First-principles data

[HSE06 on r2SCAN geometries] amorphous InGaZnO4 of low density (5.53 g/cm³), O atom (bonded to 1 In and 2 Ga at 1.81 to 2.18 Å), defect-free, quenched sample 5 (remark: such values missed their lab check; a learned potential made the glass; the sign means little, as η is near 1): ¹⁷O quadrupolar coupling constant C_Q = -4.20 MHz